Computed values

TiNi2Si6 in No. 71, ε_biax = +2% in the (010) plane
functional: r2SCAN
longest distance from Si to its first shell of neighbours: 2.778 Å
strain normal to the (010) plane: -1.951 %

Zn2SiO4-V in Imma, -3.6% biaxial strain in the (100) plane
functional: r2SCAN
longest distance from Si to its first shell of neighbours: 1.678 Å
strain normal to the (100) plane: 3.221 %

Pd5Si2 in No. 15, 8 GPa
functional: r2SCAN
longest distance from Si to its first shell of neighbours: 2.651 Å
change in volume: -4.301 %

orthorhombic BaSi2 in Pnma, +3.6% biaxial strain in the (100) plane
functional: r2SCAN
longest distance from Si to its first shell of neighbours: 2.413 Å
strain normal to the (100) plane: -2.747 %

PbSiGe2 in Amm2, +0.8% uniaxial strain along [100]
functional: r2SCAN
longest distance from Si to its first shell of neighbours: 2.694 Å
mean transverse strain: -0.192 %

FeTi2Si2 in No. 71
functional: r2SCAN
longest distance from Si to its first shell of neighbours: 2.664 Å

Al4SiO8 in No. 12, ε_biax = -2.4% in the (001) plane
functional: HSE06
longest distance from Si to its first shell of neighbours: 1.826 Å
strain normal to the (001) plane: 1.517 %

IrCo2RuSi4 in No. 47, 5 GPa
functional: r2SCAN
longest distance from Si to its first shell of neighbours: 2.691 Å
change in volume: -1.860 %